crystal & space group & method & result \\
\hline
Ru₂GaSn & P4/mmm, #123 & r²SCAN & C_abs/V of a small sphere in water (400–700 nm) 14 μm²/μm³; C_abs/V of a small sphere in water (700–1350 nm) 11 μm²/μm³ \\
Na₈Sb₂Se & Immm, #71 & r2SCAN+rVV10 & mean Bader atomic volume of sodium 11.2 Å^3; mean Bader atomic volume of antimony 70.7 Å^3; mean Bader atomic volume of selenium 57.6 Å^3 \\